At the optB88-vdW//rev-vdW-DF2 level, Ti(N(CH3)2)2Cl2 adsorbed on Al-terminated γ-TiAl(110) precovered with 3.7 CH3CH(CH2)CH3 per nm² (1.37 nm² surface supercell) (remark: may include a further rebuilding of the surface; a rough estimate, and no saddle; the path's top lies elsewhere) shows an E_barrier for adlayer penetration, from the gas phase of 1.43 eV.
According to r2SCAN+rVV10//rev-vdW-DF2, MoO2Cl2(ads) on Cl-precovered Mo(321) with an Cl areal density of 7.2 × 10^14 cm⁻² (1.11 nm² surface supercell) (remark: a rough estimate, and no saddle) has an E_barrier for adlayer penetration, from the gas phase of 0.09 eV.
According to RPBE//rev-vdW-DF2, MoOCl4* on Si-terminated tetragonal MoSi2(112) with I* preadsorbed at 5.6 nm⁻² (1.24 nm² surface supercell) (remark: the search may have missed a lower arrangement of the layer; a rough estimate, and no saddle; the path's top lies elsewhere) has an E_barrier for adlayer penetration, from the gas phase of 3.14 eV.
According to r2SCAN+rVV10//rev-vdW-DF2, RuF5 on Ru/Si-terminated RuSi(110) (CsCl type) with 6.2 Cl/nm² precoverage (0.97 nm² surface supercell) (remark: the search may have missed a lower arrangement of the layer; a rough estimate, and no saddle) has an E_barrier for adlayer penetration, from the gas phase of 0.40 eV.
At the RPBE//rev-vdW-DF2 level, Ni(acac)2 adsorbed on Al/Ni-terminated NiAl(110) precovered with 7.3 CH3 per nm² (1.64 nm² cell, acac: acetylacetonate) (remark: a rough estimate, and no saddle) shows an E_barrier for adlayer penetration, from the gas phase of 2.51 eV.
At the r2SCAN+rVV10//rev-vdW-DF2 level, Pt(CH3)2(CO)2 on PtSi(011) (axes b < a < c), Si termination, precovered with 5.7 I per nm² (1.58 nm² surface supercell) (remark: a rough estimate, and no saddle) shows an E_barrier for adlayer penetration, from the gas phase of 0.99 eV.
At the rev-vdW-DF2 level, H2 adsorbed on the I-precovered (6.0 nm⁻²), Al/Sc-terminated Al3Sc(111) surface (1.16 nm² surface supercell) (remark: a rough estimate, and no saddle) shows an E_barrier for adlayer penetration, from the gas phase of 0.29 eV.
At the rev-vdW-DF2 level, Al(CH3)2Cl adsorbed on Al-terminated RuAl(100) precovered with 2.5 (EtCp) per nm² (1.61 nm² cell) (remark: the search may have missed a lower arrangement of the layer; a rough estimate, and no saddle) shows an E_barrier for adlayer penetration, from the gas phase of 0.24 eV.
At the rev-vdW-DF2 level, Al(CH3)3 on the Al-terminated (110) surface of Al3Ta precovered with 5.7 I/nm² (1.4 nm² surface supercell) (remark: a rough estimate, and no saddle) shows an E_barrier for adlayer penetration, from the gas phase of 0.20 eV.